Simulation summary

| Crystal | Symmetry | Theory | Remark | Result |
|---|---|---|---|---|
| trigonal K3Tl(SeO4)2 | P-3m1, trigonal | HSE06 | - | calculated least direct gap 5.13 eV; calculated band gap with spin-orbit coupling 4.66 eV; calculated least direct gap with spin-orbit coupling 4.98 eV |
| triclinic CaAsP2 | P-1, triclinic | r2SCAN | - | calculated band gap 0.00 eV |
| tetragonal PdPt4Zn5 | P4/mmm, tetragonal | r2SCAN | - | colour CIELAB (L*) 80; colour CIELAB (a*) 0.00; colour CIELAB (b*) 5; colour CIELAB (C*) 5 |
| tetragonal ScMn4Al8 | I4/mmm, tetragonal | r2SCAN | - | resistivity times mean free path along worst axis 37.7 ×10⁻¹⁶ Ω m² |
| Ti2RuPt | P4/mmm | r2SCAN | - | mean interband ε2 from 800 to 2500 nm 29 |
| tetragonal KAmW4O12 | P4/mmm, tetragonal | r2SCAN+U | - | electrons per atom (filled shells, W 5d) 3.3; band centre from the Fermi level (filled shells, W 5d) -6.00 eV; electrons per atom (filled shells, O 2p) 4.9; band centre from the Fermi level (filled shells, O 2p) -5.58 eV |
| monoclinic Ba2Ag3US6 | C2/m, monoclinic | r2SCAN+rVV10 | - | hole mass (at 4° from [101]) 0.61 m_e; hole mass (along b) 2.2 m_e; hole mass (at 17° from [10−1]) 6.3 m_e |
| monoclinic CaVAs2O7 | P21/c, monoclinic | r2SCAN+U shifted to the HSE06 gap | - | refractive index at long wavelengths 1.85; electronic permittivity 3.41; refractive index at 589 nm 1.88; birefringence at long wavelengths 0.069; birefringence at 589 nm 0.073; Abbe number 33 |
| triclinic C24H16N8O12 | P-1, triclinic | r2SCAN+rVV10 | - | volume 10.0 Å³/atom |
| La2MgCu | P4/mmm | r2SCAN | - | mean Bader charge (La) 0.92 e; mean Bader charge (Mg) -0.46 e; mean Bader charge (Cu) -1.39 e |
| tetragonal V5TcSi2 | P-4m2, tetragonal | r2SCAN | - | energy of formation -0.62 eV/atom |
| rhombohedral AgAsP2Se6 | R-3, rhombohedral | r2SCAN+rVV10 | - | nearest neighbours (P–Se) 2.20 Å; nearest neighbours (As–Se) 2.72 Å; nearest neighbours (Ag–Se) 2.84 Å |
| orthorhombic CuInUSe3 | Cmcm, orthorhombic | r2SCAN+rVV10 | - | mean electron mass 2.40 m_e |
| orthorhombic BaSrCdBiSb | Cmc21, orthorhombic | r2SCAN+rVV10 | - | energy of formation -0.96 eV/atom |
| tetragonal VCo4Al5 | P4/mmm, tetragonal | r2SCAN | - | nearest neighbours (Co–Al) 2.44 Å; nearest neighbours (V–Al) 2.77 Å |
| orthorhombic Sr2Rh3Ge5 | Ibam, orthorhombic | r2SCAN | - | electrons per atom (filled shells, Rh 4d) 8.5; band centre from the Fermi level (filled shells, Rh 4d) -2.73 eV; electrons per atom (filled shells, Ge 4s) 1.5; band centre from the Fermi level (filled shells, Ge 4s) -8.81 eV; electrons per atom (filled shells, Ge 4p) 2.9; band centre from the Fermi level (filled shells, Ge 4p) -3.30 eV |
| tetragonal Sc4Ni3Ga16 | P4/mmm, tetragonal | r2SCAN | - | absorption of a small sphere in water (400 to 700 nm) 10 μm²/μm³; absorption of a small sphere in water (700 to 1350 nm) 3.4 μm²/μm³ |
| monoclinic NaGd(SO4)2 | P21/m, monoclinic | r2SCAN | - | bulk over shear modulus 1.82; longitudinal sound speed 4.37 km/s; transverse sound speed 2.46 km/s; mean sound speed 2.74 km/s; Debye temperature 347 K; minimum lattice thermal conductivity 0.94 W/(m K) |
| tetragonal Fr2NbI2Br4 | I4/mmm, tetragonal | r2SCAN+rVV10 | - | quadrupole coupling size (Br) 135 MHz; highest NQR line (Br) 71.0 MHz |
| orthorhombic ScNi5B2 | Immm, orthorhombic | r2SCAN | - | quadrupole coupling size (B) 0.543 MHz; highest NQR line (B) 0.281 MHz |
| monoclinic nickel phosphorus triselenide | C2/m, monoclinic | r2SCAN+rVV10 | - | mean Bader basin volume (Ni) 11.6 Å³; mean Bader basin volume (P) 14.7 Å³; mean Bader basin volume (Se) 27.1 Å³ |
| Pd6GaSb | P4/mmm | r2SCAN | - | resistivity times mean free path along worst axis 42.2 ×10⁻¹⁶ Ω m² |
| monoclinic Mg6ZnGa2 | C2/m, monoclinic | r2SCAN | - | mean Bader charge (Mg) 1.22 e; mean Bader charge (Zn) -1.52 e; mean Bader charge (Ga) -2.69 e |
| hexagonal TiMnGa | P63/mmc, hexagonal | r2SCAN | metallic, and in good metals electrons carry most of the heat | bulk over shear modulus 1.53; longitudinal sound speed 5.58 km/s; transverse sound speed 3.29 km/s; mean sound speed 3.65 km/s; Debye temperature 440 K; minimum lattice thermal conductivity 1.1 W/(m K) |